Calculated properties

Within DFT-HSE06, KNa2Au3C6 (space group C2/m, monoclinic) (remark: doubtful: it includes the strain energy of another functional's geometry) is found to have a formation energy referenced to the P4/mmm phases of NaAuC2 and KAuC2 of 15.42 meV per atom.